{"compound": "hydrogen–vacancy complex (one H in V_O) in amorphous InGaZnO4 quenched at a rate of 3 K ps⁻¹", "system": "n-type limit (EF at the CBM), references ½O2 and ½H2", "method": "DD-PBE0", "remark": "a learned potential made the glass; not checked against measurements", "standard deviation of the formation energy over sites, charge state +1 [eV]": 0.43}